DFT results

Formula	Space group	Theory	L*	CIELAB a*	CIELAB b*	C* (CIELAB color)
CaZnAl	Imm2	r²SCAN	83	0.00	4	4
ScIn2	Pnma	r²SCAN	80	-1	2	2
YIr6B5	C2/m	r²SCAN	76	0.00	2	2
FeCoNi6	P4/mmm	r²SCAN	86	1	1	1